DFT results

AlGaB4 [Fddd] by SevenNet-l3i5 (machine-learned potential) → maximum zone-centre vibrational frequency of the computational cell 892.1 cm^-1, E − E(Immm ordering) -2.735 meV per atom